Calculated properties

ScPtTmO<sub>5</sub> in P3m1
functional: r2SCAN meta-GGA
formation enthalpy: -2.72 eV atom⁻¹

Ru2VO5 in P-1
functional: r2SCAN+U
formation enthalpy: -1.49 eV atom⁻¹

InAsSe<sub>3</sub> in Pmn2<sub>1</sub>
functional: r2SCAN+rVV10
formation enthalpy: -0.32 eV atom⁻¹

MnGeSbO<sub>6</sub> in Pmn2<sub>1</sub>
functional: r2SCAN+U
formation enthalpy: -1.76 eV atom⁻¹

GaInMn<sub>3</sub>As<sub>4</sub> in Pm
functional: r2SCAN+rVV10
formation enthalpy: -0.37 eV atom⁻¹

In in R-3m, spin-paired calculation
functional: r2SCAN meta-GGA
formation enthalpy: -0.01 eV atom⁻¹

Yb2MnFeO6 in P21/c
functional: r2SCAN meta-GGA
formation enthalpy: -2.72 eV atom⁻¹

rock-salt AgCl in Fm-3m
functional: r2SCAN+rVV10
formation enthalpy: -0.67 eV atom⁻¹
lab value: formation enthalpy = -127 kJ/mol (298.15 K)